| formula | space group | theory | remark | calculated band-gap energy [eV] |
|---|---|---|---|---|
| TaAsO4 | Pna21 | r2SCAN meta-GGA | - | 3.48 |
| LiSr2Zn2GaN4 | C2/m | HSE06 hybrid DFT | - | 1.92 |
| TiWTe4 | P21/m | r2SCAN+rVV10 | - | 0.00 |
| ZrV(BO3)2 | R-3 | HSE06 hybrid DFT | - | 2.54 |
| Tm(HCO2)3 | R3m | HSE06 hybrid DFT | 4f levels left out | 5.77 |
| TiVZnC | P63mc | r2SCAN meta-GGA | - | 0.00 |
| Cu2InBS4 | I-4 | HSE06 hybrid DFT | - | 2.48 |
| HgCdBe2Te4 | I-4 | DD-RSH-CAM with spin-orbit coupling | - | 1.99 |
| Al2GeSe4 | R-3m | DD-RSH-CAM with spin-orbit coupling | - | 1.73 |
| Sr3Sc2N4 | C2/c | HSE06 hybrid DFT | - | 3.05 |
| BaPdS | Cmcm | HSE06 with spin-orbit coupling | - | 0.77 |
| Sr2Be(SO4)(OH)2F2 | C2 | HSE06 hybrid DFT | - | 7.36 |
| Mg4Se3Br2 | Fdd2 | HSE06 hybrid DFT | - | 3.20 |
| Li2B6O9F2 | Cc | r2SCAN meta-GGA | - | 6.92 |
| V5Mn2Ru | P4/mmm | r2SCAN meta-GGA | - | 0.00 |
| 2H-LiNbSe2 | P63/mmc | HSE06 hybrid DFT | - | 1.01 |